Simulation summary

When the reaction Hf(NMe2)4 → Hf(NMe2)3* + NMe2* (Hf(NMe2)4 = tetrakis(dimethylamido)hafnium) at a full inhibitor layer of diethyl sulfide (bound by Et2S → C2H5S* + C2H5*; 2.7 per nm²), less one molecule per cell, on bare W(110) (1.48 nm² cell, gas at 10 Pa) is calculated with transition-state theory on rev-vdW-DF2//r²SCAN+rVV10 (remark: not checked against measurements; from a constrained structure, not a true saddle; the inhibitors move aside, over an unknown barrier; the product can fall back, so it assumes a further step that takes 1 s; the top may be a constrained point on the way into the layer; with estimated vibrations), the common logarithm of the net per-site reaction rate in s⁻¹ at 150 °C, competition from other reactions ignored is -16.3, the common logarithm of the net per-site reaction rate in s⁻¹ at 250 °C, competition from other reactions ignored is -17.0 and the common logarithm of the net per-site reaction rate in s⁻¹ at 350 °C, competition from other reactions ignored is -17.4.
We ran LAK on r²SCAN geometries on an O atom (bonded to 3 In and 1 Zn at 1.92 to 2.28 Å) in amorphous phase of In-Ga-Zn-O with 10:1:1 cation stoichiometry (defect-free, quenched sample 1) (remark: such values missed their lab check; a learned potential made the glass) and found that its NQCC C_Q for ¹⁷O is -2.52 MHz.
When Al(acac)Cl adsorbed on Al-terminated RuAl(100) (acac: acetylacetonate) is calculated with rev-vdW-DF2, the net Bader charge of the adsorbate is -1.19 e, the ΔΦ upon adsorption (1 adsorbate per 1.07 nm²) is 0.44 eV and the highest-frequency harmonic mode of the adsorbate is 3054 cm-1.
We ran ωB97M-V//ωB97X-D3(BJ) on gaseous Rh(iPr-amd)(CO)2 (name: dicarbonyl(N,N'-diisopropylacetamidinato)rhodium) and found that its Rh 4d weight in the excess-electron MO of the relaxed anion is 31 %, its C 2p weight in the excess-electron MO of the relaxed anion is 30 %, its O 2p weight in the excess-electron MO of the relaxed anion is 11 %, its C 2s weight in the excess-electron MO of the relaxed anion is 10 %, its N 2p weight in the excess-electron MO of the relaxed anion is 6 % and its proportion of the added electron's orbital lying outside the occupied shells of the free atoms at the optimized anion geometry is 9 %.
When Sr dissolved interstitially in low-k organosilicate glass (SiCOH) with two CH3 groups for every three Si (charge +2, mean over cells) is calculated with DFT (r2SCAN) (remark: not checked against measurements; the glass is a bond-switching model), the barrier to diffuse 10 Å from its lowest-energy site is 1.67 eV.
When a Ti atom (bonded to 4 Cl, and to 2 Mo of the surface) of intact adsorbed TiCl4 on bare Mo(110) (coverage 0.89 per nm²) is calculated with r²SCAN+rVV10 (remark: partly dissociated, with a bond stretched by over 18%; at best metastable, as a reacted form is lower), the smallest bond length d(Ti–Cl) is 2.38 angstrom, the length of the longest titanium–chlorine bond is 2.60 angstrom, the distance from adsorbate Ti to the bonded surface Mo atom is 2.56 angstrom and the perpendicular height above the outermost heavy atom of the adsorbate-free substrate is 2.1 angstrom.
When a C atom (bonded to 3 H and C; one of 4 alike) of intact adsorbed SiH3(NiPr2) on bare NiAl(110) (coverage 1.08 per nm²) is calculated with RPBE ΔSCF on r²SCAN+rVV10 geometries (remark: its lab check passed, but had no case like this; partly dissociated, with a bond stretched by over 18%; the hole is probably overscreened in this small cell), the BE(C 1s) relative to the Fermi edge with single-line experimental calibration is 284.64 eV.
We ran PBEsol ΔSCF on HSE06 geometries on a Si atom (bonded to 3 Si at 2.38 to 2.40 Å; 3.7 Å from the defect's centre; 3.2 Å into the Si from the interface) at a Si vacancy (charge -2; 0.6 Å into the Si from the interface) in a stack of Si4O5N2 on Si(001) (remark: atoms' shifts narrowly missed their lab check; one small model of the interface; atoms move off their sites; the frozen core made Si's shifts 12% too large in test molecules) and found that its final-state term of ΔEB(Si 2p) relative to the same atom in the defect-free model is -0.14 eV.
We ran r²SCAN+rVV10 on a single O adatom on the Ta(110) surface and found that its shortest adatom–Ta bond length at the global-minimum site is 2.03 angstrom, its vertical distance above the outermost atom of the clean surface, at the minimum-energy site is 1.12 angstrom, its Bader charge at the lowest-energy site is -1.27 e and its absolute Hirshfeld spin moment of the adatom at its most stable site is 0.00 Bohr magnetons.
We ran DFT (r2SCAN) on an In atom (neighbours O at 2.07, 2.08, 2.12 and 2.25 Å; nearest metal Ga at 2.96 Å; 2.14 Å from the defect) with the most spin in its sphere at an O vacancy (charge +1; the missing O was bonded to 2 In and 1 Ga; nearest metals Ga at 1.8 Å, In at 2.1 Å, In at 2.4 Å, In at 2.8 Å and Ga at 3.4 Å) in amorphous In-Ga-Zn oxide (In:Ga:Zn = 2:1:1) (remark: not checked against measurements; a learned potential made the glass; this method's Ga and In couplings were 30 to 70% too small in two measured radicals; the isotropic part lacks core polarization; this form is never the stable one in HSE06) and found that its a_iso(¹¹⁵In) is 1931 MHz, its smallest-magnitude principal value of the ¹¹⁵In hyperfine tensor is 1860 MHz, its ¹¹⁵In hyperfine coupling tensor principal component (intermediate in magnitude) is 1864 MHz and its principal ¹¹⁵In hyperfine coupling constant of greatest magnitude is 2070 MHz.
When the reaction Al(CH3)3* → Al(CH3)2* + CH3* on Al-terminated θ-CuAl2(001) precovered with 15.7 Al per nm² (1.46 nm² cell) is calculated with optB88-vdW//rev-vdW-DF2 (remark: the same calculation in rev-vdW-DF2 missed its lab check on clean surfaces' barriers; the surface itself rearranges; an adsorbed state may be short-lived), the energy barrier for the surface reaction from the adsorbed initial state is 0.04 eV.
When the gas-phase dissociative electron attachment e⁻ + HfCl2(OMe)2 → HfCl(OMe)2⁻ + Cl is calculated with r²SCAN-D4//ωB97X-D3(BJ) (remark: not checked against measurements), the thermochemical threshold at 0 K is 4.86 eV.
When a surface Si atom (bonded to 4 Ni and Si, and to Cl of the adsorbate; 0.1 Å above the adsorbate-free surface's top heavy atom) beside reacted SiHCl3 (split into Cl2HSi (on Ni and Si) and Cl (on Si)) on pristine NiSi(010) in the Pnma setting with b as the smallest lattice parameter (coverage 0.89 per nm²) is calculated with r²SCAN+rVV10 (remark: the thin slab distorts; the surface is metastable, as it has a lower form; other products may be lower), the smallest bond length d(Si–Ni) is 2.26 angstrom, the length of the longest silicon–nickel bond is 2.45 angstrom, the r(Si-Si) is 2.48 angstrom and the silicon–chlorine bond distance to the adsorbate is 2.11 angstrom.
When interstitial Ti in monoclinic HfO2 (space group P21/c) (charge -1, spin 1/2, about C1 symmetry, nucleus: Ti with 6 O at 2.05 to 2.64 Å and 3 Hf at 2.51 to 2.79 Å, part of the defect and with the most spin) is calculated with PBEsol on HSE06 geometries (remark: transition-metal guests' couplings missed their lab check; the orbital term is left out, and may be large), the dipolar hyperfine constant T for ⁴⁷Ti (A∥ = a_iso + 2T) is -10.0 MHz.
When MoOCl3 on Si-terminated Mo5Si3(110) is calculated with rev-vdW-DF2 (remark: this method missed its lab check on binding energies; a bond is so stretched that an adsorbate may be little more than its pieces), the harmonic Gibbs free energy of adsorption at 10 Pa and 200 °C is -1.85 eV, the harmonic Gibbs free energy of adsorption at 10 Pa and 300 °C is -1.53 eV and the harmonic Gibbs free energy of adsorption at 10 Pa and 400 °C is -1.22 eV.
We ran DFT (r2SCAN) on C_{i} diffusion in Ir (space group Fm-3m, no. 225) (remark: this method missed its lab check on diffusivities) and found that its activation barrier for 3D migration neglecting zero-point vibrational energy is 1.55 eV and its Em (3D diffusion, with ZPE) is 1.54 eV.